First-principles data

With HSE06 hybrid DFT, we obtain for MoGe11N16 [No. 10] (remark: doubtful: the run may have ended in a false, metastable or unconverged electronic or spin state) a calculated largest gap near EF of 0.790 eV and a calculated HOMO-LUMO gap of 0.000 eV. Calculations on a Rh atom occupying a Hf lattice site in B1 HfN (on 1 of 16 sublattice sites) with HSE06 hybrid DFT yield a total spin magnetic moment of the cell of 2.379 Bohr magnetons and a highest spin moment of any atom of 1.658 Bohr magnetons. With DFT (PBEsol), we obtain for the Ca2MgPd2 (0 1 0) surface [No. 71] (film 11.7 angstroms in thickness) an E_vac − EF of 3.3 eV. With HSE06 hybrid DFT, we obtain for Mg4ScRh5 [No. 123] (remark: doubtful: it includes the strain energy of another functional's geometry) a ΔHf of -0.8 eV per atom. Calculations on the (100) surface of CaFeO3 [Pnma] (5.3 Å film) with DFT (PBEsol) yield a magnetic moment of 0.8 μB per atom. Calculations on TiSn2TaSe8 [No. 12] with SCAN+rVV10 yield a density of states N(E) averaged over approximately EF ± 0.4 eV of 0.314 states/eV per atom. Calculations on the Zr4In2N (1 1 0) surface [No. 141] (film 7.8 angstroms in thickness) with r2SCAN+D3(BJ)-ATM+SOC (remark: doubtful: it includes the strain energy of another functional's geometry) yield a surface energy σ of 2.1 J/m². With HSE06 hybrid DFT, we obtain for a Bi atom occupying a Sb lattice site in Ca2Pd6Sb3 [No. 157] (on 1 of 9 sublattice sites) a substitutional energy of 0.8 eV. Calculations on a two-dimensional crystal of Sb2CrS6 [No. 12] (2 ML) with r2SCAN+rVV10 yield an average nearest-neighbor distance of 2.469 Å, a z_max − z_min of the atomic positions of 8.903 Å and an average layer spacing d_avg of 5.869 Å. Calculations on the LaAuN (1 0 0) surface [No. 129] (film 7.3 angstroms in thickness) with HSE06 hybrid DFT (remark: doubtful: it includes the strain energy of another functional's geometry) yield a surface energy σ of 1.2 J/m². With HSE06 hybrid DFT, we obtain for the YCo2Ge2 (1 0 0) surface [No. 139] (film 3.9 angstroms in thickness) an E_vac − EF of 4.3 eV. With DFT (PBEsol), we obtain for a film, in (11-20) orientation, of Sc2SnN (roughly 10 angstroms thick, using the ordered phase's crystallographic axes, outermost scandium atoms replaced by yttrium) an average nearest-neighbor distance of 2.372 Å, a z_max − z_min of the atomic positions of 8.509 Å and a distance from a substituted site to the nearest host atom in the film of 2.151 Å.